Computed values

interstitial O in amorphous In-Ga oxide (In:Ga = 2:1), at a site where it rests at charge 0 as a peroxide ion, with O bonded to In at 2.10 Å, In at 2.12 Å, and O bonded to In at 2.27 Å, In at 2.33 Å by HSE06 (relaxed in HSE06) (remark: a learned potential made the glass; not checked against measurements, and a related check on crystals missed; one site in one model) -> transition level below conduction band (0/-1) 0.33 eV, transition level below conduction band (-1/-2) 1.30 eV, transition level above valence band (0/-2) 1.77 eV, transition level above valence band (0/-1) 2.26 eV, transition level above valence band (-1/-2) 1.28 eV